Q: What does PBEsol give for tetragonal Th<sub>2</sub>Cu in I4/mcm?
A: The net magnetization is 0.0 μB per atom.

Task: estimate the r²SCAN result for monoclinic TaNbO<sub>4</sub> in C2/m.
Answer: net magnetization 0.0 μB per atom